Task: estimate the r2SCAN+rVV10 result for pseudomorphic Au on Hf(0001) (remark: this method missed its lab check on wetting; the slab's magnetism may be an artefact).
Answer: ΔE per atom for adding monolayer 1 from unstrained bulk metal (< 0 for wetting) -0.98 eV, ΔE per atom for adding monolayer 2 from unstrained bulk metal 0.10 eV, ΔE per atom for adding monolayer 3 from unstrained bulk metal 0.24 eV, change in surface free energy from the first ML at 0 K, with the metal chemical potential set to the bulk metal -1.79 J m-2, Eb(1 ML) = (E_slab + N E_atom − EML/slab)/N 4.80 eV and energy per atom for the first ML to go subsurface, under the outermost substrate layer 0.63 eV

Q: What does GGA-PBEsol give for a pseudomorphic Au overlayer on Al(111) (remark: the same calculation in r2SCAN+rVV10 missed its lab check on wetting)?
A: The ΔE per atom for adding monolayer 1 from unstrained bulk metal (< 0 for wetting) is -0.36 eV, the ΔE per atom for adding monolayer 2 from unstrained bulk metal is -0.01 eV, the ΔE per atom for adding monolayer 3 from unstrained bulk metal is 0.06 eV, the change in surface free energy from the first ML at 0 K, with the metal chemical potential set to the bulk metal is -0.83 J m-2, the Eb(1 ML) = (E_slab + N E_atom − EML/slab)/N is 4.09 eV and the energy per atom for the first ML to go subsurface, under the outermost substrate layer is -0.04 eV.

Task: estimate the rev-vdW-DF2 result for a pseudomorphic Co overlayer on V(110) (remark: the same calculation in r2SCAN+rVV10 missed its lab check on wetting).
Answer: ΔE per atom for adding monolayer 1 from unstrained bulk metal (< 0 for wetting) -0.21 eV, ΔE per atom for adding monolayer 2 from unstrained bulk metal 0.25 eV, change in surface free energy from the first ML at 0 K, with the metal chemical potential set to the bulk metal -0.53 J m-2, Eb(1 ML) = (E_slab + N E_atom − EML/slab)/N 5.38 eV and energy per atom for the first ML to go subsurface, under the outermost substrate layer 0.23 eV

Q: What does r2SCAN+rVV10 give for a pseudomorphic Fe overlayer on Pt(110) (remark: this method missed its lab check on wetting; the slab's magnetism may be an artefact)?
A: The ΔE per atom for adding monolayer 1 from unstrained bulk metal (< 0 for wetting) is -0.84 eV, the ΔE per atom for adding monolayer 2 from unstrained bulk metal is 0.62 eV, the ΔE per atom for adding monolayer 3 from unstrained bulk metal is -0.11 eV, the change in surface free energy from the first ML at 0 K, with the metal chemical potential set to the bulk metal is -1.24 J m-2, the Eb(1 ML) = (E_slab + N E_atom − EML/slab)/N is 5.72 eV and the energy per atom for the first ML to go subsurface, under the outermost substrate layer is 0.03 eV.